Calculated properties

According to r2SCAN+rVV10, Y5NiSb2 (#62) has a J_s of 0.062 T and a spin polarization at E_F of 37 %.
According to DFT (r2SCAN), NiPS (#198) has a J_s of 0.15 T and a spin polarization at E_F of -45 %.
According to DFT (r2SCAN), TaCo4Ga3 (#139) has a J_s of 0.32 T and a spin polarization at E_F of 11 %.
According to DFT (r2SCAN), La3ScZn4 (#123) has a J_s of 0.042 T and a spin polarization at E_F of 5 %.
According to r2SCAN+U, MgV3(SO4)6 (#1) has a J_s of 0.13 T.
At the DFT (r2SCAN) level, CaLa2Ni9 (#166) shows a J_s of 0.12 T and a spin polarization at E_F of -50 %.
At the DFT (r2SCAN) level, Na3Y2MnS6 (#12) shows a J_s of 0.18 T.
According to DFT (r2SCAN), Cd3PuO6 (#148) has a J_s of 0.16 T.
According to DFT (r2SCAN), CoNi4Rh4 (I4/mmm) has a J_s of 0.93 T and a spin polarization at E_F of -41 %.
According to DFT (r2SCAN), Ti3Co2Au (#123) has a J_s of 0.35 T and a spin polarization at E_F of 43 %.
According to DFT (r2SCAN), CsEuZnO3 (#63) has a J_s of 0.62 T.
According to DFT (r2SCAN), Mn5Co24 (#217) has a J_s of 2.20 T and a spin polarization at E_F of -69 %.